Calculated properties

* Sc3In3AlGaN8 (P2/m): DFT-LDA (remark: doubtful: it includes the strain energy of another functional's geometry) excess enthalpy over a mechanical mixture of P2/m Sc3In3Ga2N8 and P2/m Sc3In3Al2N8 0.339 meV/atom